We ran r²SCAN+rVV10 on a full inhibitor layer of 1-hexyne (bound by BuCCH + H* → C6H11*) on a-SiO2 with a surface OH coverage of 4.1 per nm² (inhibitor coverage 3.4 nm⁻² (molecules), 1.45 nm² cell) (remark: one patch of a glass that a learned potential made; the slab has a lower form; this layer may not form) and found that its widest pinhole diameter upon removal of the most weakly adsorbed molecule is 3.0 Å, its vdW surface coverage fraction is 0.90, its maximum opening diameter is 2.2 Å and its ⟨z_top⟩ of the adsorbed molecules relative to the surface is 4.6 Å. When a full inhibitor layer of butylamine (bound by BuNH2 → C4H10N* + ½ H2) on bare W(110) (1.48 nm² cell, 6.1 molecules per nm²) is calculated with r²SCAN+rVV10 (remark: this form may be reached only by further steps), the widest pinhole diameter upon removal of the most weakly adsorbed molecule is 0.4 Å, the vdW surface coverage fraction is 1, the maximum opening diameter is 0.0 Å and the ⟨z_top⟩ of the adsorbed molecules relative to the surface is 7.3 Å.